(103) YCuSb2 surface [No. 129]
functional: r²SCAN
specific surface energy: 0.7 J m-2

ErPt2Si2 [No. 139]
functional: r²SCAN
remark: 4f moments left out
net magnetic moment μ: 0.0 μB/atom

Co21Sn2B6 [Fm-3m], dilute Cd solute
functional: r²SCAN
dilute heat of solution of Cd: 1.00 eV
solution energy of Cd at the solubility limit: 1.00 eV
Cd solute misfit volume ΔV: 7.2 Å³

Zr2GaSb3 [P-4m2]
functional: r²SCAN
calculated electronic band gap: 0.0 eV